chromium sulfide chloride (P3m1, no. 156), ultrathin sheet, 2L; rVV10 (remark: doubtful); electron affinity 5.41 eV
B5N4P (I-4, no. 82), (1 0 0) face, 9.0 Å thin film; mBEEF; electron affinity 3.68 eV
InSe2 (C2/m, no. 12), ultrathin sheet, 2L; SCAN; electron affinity 5.11 eV
Na2ThP2 (P-3m1, no. 164), (11-20) face, 10.9 Å thin film; DFT (PBEsol); electron affinity 2.75 eV
Mg3Zn3S5Se (Cm, no. 8), (0 1 0) face, 5.9 Å thin film; mTASK; electron affinity 1.60 eV
Sr4PbS5 (I4/mmm, no. 139), (1 0 0) face, 8.4 Å thin film; optB86b-vdW; electron affinity 2.77 eV
MgCu2SiSSe3 (Cm), (010) surface, 11.9 Å film; PBEsol+D3; electron affinity 3.84 eV
CuTeSeCl (P21/c, no. 14), ultrathin sheet, thickness 1 layer; DFT-LDA; electron affinity 4.24 eV
Na3Ca2BiO6 (Fddd, no. 70), (0 0 1) face, 5.0 Å thin film; DFT (PBEsol); electron affinity 2.41 eV
germanium diarsenide, ultrathin sheet; HSE06 hybrid DFT; electron affinity 3.72 eV
Hf2SnSe6 (C2/m), sheet, 1 layer; rVV10; electron affinity 5.52 eV
Ag2HgBr4 (I-42m), (101) surface, 16.1 Å film; HISS; electron affinity 4.76 eV